First-principles data

## SrMnTeO6 (space group P312), (11-20)-oriented surface, 7.6 Å thin film
r²SCAN+rVV10 results
largest on-site spin moment: 2.601 Bohr magnetons